First-principles data

compound & theory & remark & surface reaction energy ΔE, each adsorbate in its own cell [eV] \\
\hline
elementary step Al(C$_2$H$_5$)$_3$Br* + ScBr$_2$* → Al(C$_2$H$_5$)$_2$Br* + Sc(C$_2$H$_5$)Br$_2$* on Al/Sc-terminated Al$_3$Sc(111) & optB88-vdW//rev-vdW-DF2 & this method puts whole depositions too far uphill & -0.70 \\
elementary step cyclo[CH$_2$CH$_2$CH$_2$CH$_2$CH$_2$CH$_2$]* → cyclo[CH$_2$CH$_2$CH$_2$CH$_2$CH$_2$CH]* + H* on the Ru(0001) surface & RPBE//rev-vdW-DF2 & not checked against measurements & 0.28 \\